Simulation summary

| Compound | Space group | Case | Functional | Theoretical band gap [eV] |
|---|---|---|---|---|
| Al3PAs2 | Imm2 | at 2 GPa | r2SCAN meta-GGA | 1.7 |